Task: estimate the MACE-MPA-0 (machine-learned potential) result for wurtzite CdSe in P63mc, #186 (uniaxial strain ∥ [11-20]: -1.5%).
Answer: strain energy per atom 0.781 meV atom⁻¹ and tension-positive uniaxial stress -0.555 GPa

Q: What does GGA-PBEsol give for CsNO3 in Pmmn (+2% biaxial strain in the (100) plane, other dimensions held)?
A: The strain energy per atom is 2.096 meV atom⁻¹ and the average in-plane stress (tensile positive) is 0.889 GPa.

Task: estimate the MEAM (force field) result for L12 FePt3 in Pm-3m (+1.5% uniaxial strain along [110]) (remark: not the ground state).
Answer: strain energy per atom 1.845 meV atom⁻¹ and tension-positive uniaxial stress 2.680 GPa

Q: What does PET-OMat-S (machine-learned potential) give for tetragonal Ga3P2As in I-4m2, #119 ((001) biaxial strain, ε = -3%)?
A: The strain energy per atom is 15.75 meV atom⁻¹ and the average in-plane stress (tensile positive) is -3.998 GPa.

Task: estimate the r2SCAN+D3(BJ) result for CsKAg2O4 in C2 (-2% biaxial strain in the (001) plane).
Answer: strain energy per atom 2.823 meV atom⁻¹ and average in-plane stress (tensile positive) -1.074 GPa

Q: What does WC give for tetragonal Cs2SeI4 in I4/mmm, #139 ((001) biaxial strain, ε = +2.4%)?
A: The strain energy per atom is 1.645 meV atom⁻¹ and the average in-plane stress (tensile positive) is 0.235 GPa.

Task: estimate the GGA-PBEsol result for tetragonal Sc3LuS4F4 in I4mm, #107 ((110) biaxial strain, ε = +0.75%).
Answer: strain energy per atom 0.979 meV atom⁻¹ and average in-plane stress (tensile positive) 1.491 GPa

Task: estimate the PBEsol+D3(BJ) result for rhombohedral LaAlO3 in R-3c (-1.5% biaxial strain in the (0001) plane).
Answer: strain energy per atom 7.078 meV atom⁻¹ and average in-plane stress (tensile positive) -7.334 GPa

Task: estimate the DFT-LDA result for Al2PAs in P-4m2 (-1.2% uniaxial strain along [001]).
Answer: strain energy per atom 0.760 meV atom⁻¹ and tension-positive uniaxial stress -0.926 GPa

Q: What does CHGNet 0.3.0 (machine-learned potential) give for trigonal Ti6O in P-31m, #162 (uniaxial strain ∥ [11-20]: -2%)?
A: The strain energy per atom is 0.626 meV atom⁻¹ and the tension-positive uniaxial stress is -0.652 GPa.

Q: What does mBEEF give for cubic Ba4O3 in P-43m, #215 ((111) biaxial strain, ε = +2.4%)?
A: The strain energy per atom is 5.159 meV atom⁻¹ and the average in-plane stress (tensile positive) is 1.192 GPa.

Task: estimate the vdW-DF3-opt1 result for Tl2ZrCl4IBr in Cm (+4.5% biaxial strain in the (001) plane, other dimensions held).
Answer: strain energy per atom 13.16 meV atom⁻¹ and average in-plane stress (tensile positive) 1.438 GPa

Q: What does rVV10 give for orthorhombic SiS2 in Ibam, #72 (uniaxial strain ∥ [100]: +1.5%) (remark: doubtful: it relaxed to a cell whose proportions differ from the given one's by over 8%)?
A: The strain energy per atom is 0.104 meV atom⁻¹ and the tension-positive uniaxial stress is 0.092 GPa.

Task: estimate the r²SCAN result for coloradoite (HgTe) (uniaxial strain ∥ [110]: -0.5%).
Answer: strain energy per atom 0.083 meV atom⁻¹ and tension-positive uniaxial stress -0.165 GPa

Q: What does r2SCAN+D4 give for tetragonal ordered Mg0.4Cd0.6Te in I-4m2, #119 (uniaxial strain ∥ [100]: +2.4%)?
A: The strain energy per atom is 2.299 meV atom⁻¹ and the tension-positive uniaxial stress is 0.893 GPa.

Q: What does r²SCAN give for rock-salt SnTe in Fm-3m (-2.25% uniaxial strain along [001])?
A: The strain energy per atom is 7.692 meV atom⁻¹ and the tension-positive uniaxial stress is -3.348 GPa.